When cubic Cs2NaAlF6 in Fm-3m (+2% biaxial strain in the (001) plane, other dimensions held) is calculated with PBEsol, the calculated minimum vertical band gap is 6.703 eV.
When Rb3TaSe2Po2 in Fmm2 is calculated with HSE06, the calculated minimum vertical band gap is 2.123 eV.
We ran LDA on AlGe2Sb in I-42d (+1.6% biaxial strain in the (001) plane) (remark: doubtful: the gap is so narrow that the bands may be crossed or inverted) and found that its calculated minimum vertical band gap is 0.215 eV.
When orthorhombic silver aluminum oxide is calculated with r²SCAN+D3(BJ), the calculated minimum vertical band gap is 1.494 eV.